Simulation summary

| Compound | System | Theory | Remark | Energy change on moving La from the middle of the film to the given site (negative if favorable) [eV per La] |
|---|---|---|---|---|
| unsupported 6-cation-layer HfO₂ (111) slab cleaved from the monoclinic P21/c phase | bare slab, 2 La_Hf + 1 V_O per 49 Å² cell, La in the 2nd cation layer | PBEsol on r²SCAN+rVV10 geometries | the same calculation in r2SCAN+rVV10 missed its lab check | -0.677 |